First-principles data

Q: What does PBEsol ΔSCF on r²SCAN+rVV10 geometries give for an I atom (in I3Ti; bonded to Ti, and to Co and Si of the surface) of reacted TiI4 (split into I3Ti (on Co and Si) and I (on Co and Si)) on bare CoSi2(111), ending in a Si-Co-Si trilayer (coverage 0.91 per nm²) (remark: not checked against measurements; other products may be lower)?
A: The core-level I 3d5/2 binding-energy shift (relative to I bonded to Ti in gaseous titanium tetraiodide, after adding the adsorbate-free surface's work function) is -1.32 eV.

Q: What does r²SCAN ΔSCF on r²SCAN+rVV10 geometries give for an I atom (in I3Ti; bonded to Ti, and to Hf of the surface) of reacted TiI4 (split into I3Ti (on Hf and O) and I (on Hf)) on bare m-HfO2(-111) surface (coverage 0.76 per nm²) (remark: not checked against measurements; other products may be lower)?
A: The core-level I 3d5/2 binding-energy shift (relative to I bonded to Ti in gaseous titanium tetraiodide) is -1.38 eV, the initial-state part of the I 3d5/2 shift (relative to I bonded to Ti in gaseous titanium tetraiodide) is -0.41 eV and the final-state (screening) part of the I 3d5/2 shift (relative to I bonded to Ti in gaseous titanium tetraiodide) is -0.97 eV.